Simulation summary

Formula, Symmetry, Functional, Maximum local spin moment [μB]
Ba2MnVO6, P4/mmm, HSE, 3.063